{"compound": "orthorhombic Au3P", "space_group": "Pmmn", "method": "HSE06", "theoretical band-gap energy (incl. SOC) [eV]": 0.00}
{"compound": "tetragonal AuLa6Zn", "space_group": "I4/mmm", "method": "r2SCAN", "theoretical band-gap energy (incl. SOC) [eV]": 0.00}